DFT results

r2SCAN+rVV10 gives the reaction O-SiMe3* + GaMe3 → O-GaMe2* + SiMe4 (inhibitor's displacement; following O-H* + SiMe3(NMe2) → O-SiMe3* + HNMe2; the grafted Si is bonded to one O of the surface) on α-cristobalite SiO₂(101) surface with a single-silanol density of 4.9 nm⁻² (1.63 nm² slab cell) (remark: not checked against measurements) an activation energy with respect to the adsorbed reactant of 2.56 eV, a transition state energy with respect to the isolated reactants of 1.70 eV, an activation energy of the reverse reaction starting from the adsorbed products of 2.15 eV and a maximum uphill energy along the full pathway through desorption, from any state to any later one of 2.56 eV.
rev-vdW-DF2//r2SCAN+rVV10 predicts that the etch step (*Si)3Si(CH3) + H2O(g) + H2O(g) → (*Si)3Si(OH) + CH4(g) + H2O(g) (H2O replacing CH3, with a second H2O as the proton's relay) on CH₃-passivated Si(111) with one CH₃ per outermost Si atom (periodic slab with a lateral area of 1.15 nm²) (remark: r2SCAN+rVV10 missed its lab check on barriers) has a reaction barrier measured from the adsorbed initial state of 3.14 eV, a barrier height relative to the separated reactants of 2.69 eV and a reverse barrier height measured from the adsorbed product state of 3.94 eV.